r2SCAN+rVV10 run on vacancy-compensated Sr-doped Pca2₁ Hf0.5Zr0.5O2, Sr on 3.12% of cation sites and vacancies on 1.56% of O sites, clamped to the polar phase's (001) plane at -1% biaxial strain, in its own lowest orientation, one quasi-random Zr16Hf15SrO63 cell finished: average QTAIM atomic charge of Sr = 1.59 e, average QTAIM atomic charge of Hf = 2.72 e, average QTAIM atomic charge of Zr = 2.68 e, average QTAIM atomic charge of O = -1.35 e
r2SCAN+rVV10 run on vacancy-compensated Sr-doped Pca2₁ HfO2, Sr on 6.25% of cation sites and vacancies on 3.12% of O sites, clamped to the polar phase's (001) plane at 0% biaxial strain, in its own lowest orientation, one quasi-random Hf30Sr2O62 cell finished: average QTAIM atomic charge of Sr = 1.59 e, average QTAIM atomic charge of Hf = 2.72 e, average QTAIM atomic charge of O = -1.37 e